| crystal | symmetry | case | functional | remark | result |
|---|---|---|---|---|---|
| AgCuZnSiTe2Se2 | P1 | - | HISS | - | hole mass (harmonic mean over directions) 0.368 m_e; shear modulus (Hill average) 23.72 GPa; Young's modulus (Hill average) 62.27 GPa; highest zone-centre vibration of the computed cell 401.0 cm⁻¹; energy of mixing from AgCuZnSiSe4 and AgCuZnSiTe4 in the I-4 structure 13.52 meV/atom; Poisson's ratio (Hill average) 0.313 |
| Sc3In2YN6 | P2/m | - | PBEsol | doubtful | hole mass (harmonic mean over directions) 0.659 m_e |
| CsKS | R-3m | - | r2SCAN | - | hole mass (harmonic mean over directions) 3.383 m_e |
| Al2SnS | I-42d | - | EV93 | - | hole mass (harmonic mean over directions) 1.347 m_e |
| rocksalt caesium fluoride | - | - | WC | - | hole mass (harmonic mean over directions) 1.864 m_e |
| SrCaO4 | C2 | - | PBEsol | - | hole mass (harmonic mean over directions) 1.477 m_e; shear modulus (Hill average) 39.45 GPa; Young's modulus (Hill average) 102.8 GPa; Poisson's ratio (Hill average) 0.303; longitudinal speed of sound in a polycrystal 6.005 km/s |
| Ge5Si | P2_1 | - | PBEsol | - | hole mass (harmonic mean over directions) 0.232 m_e; shear modulus (Hill average) 49.19 GPa; Young's modulus (Hill average) 117.2 GPa; Poisson's ratio (Hill average) 0.191; Vickers hardness (empirical estimate) 7.427 GPa |
| Be2Zn2Se3Te | R3m | - | r2SCAN | - | hole mass (harmonic mean over directions) 0.320 m_e |
| Ca2Na2SeTeF2 | P4mm | - | LDA | - | hole mass (harmonic mean over directions) 0.641 m_e |
| Al4PAs3 | Amm2 | - | LDA | - | hole mass (harmonic mean over directions) 0.261 m_e |
| KInS2 | R3m | - | MGGAC | doubtful | hole mass (harmonic mean over directions) 0.881 m_e |
| Na2Mg2AsBi | P4mm | - | LDA | doubtful | hole mass (harmonic mean over directions) 0.373 m_e |
| Zn4Pb2Se4TeS | Cm | - | HSE06 | doubtful | hole mass (harmonic mean over directions) 1.916 m_e |
| Li6AsP | P-3m1 | superlattice with a 2 + 2 repeat | PBEsol | - | hole mass (harmonic mean over directions) 0.532 m_e; shear modulus (Hill average) 33.43 GPa; Young's modulus (Hill average) 77.95 GPa; Poisson's ratio (Hill average) 0.166; longitudinal speed of sound in a polycrystal 6.397 km/s; transverse speed of sound in a polycrystal 4.048 km/s |
| CaZnHf2O6 | Imm2 | - | PBEsol | - | hole mass (harmonic mean over directions) 1.063 m_e |
| SrBiBS4 | C2/m | - | LDA | - | hole mass (harmonic mean over directions) 0.546 m_e |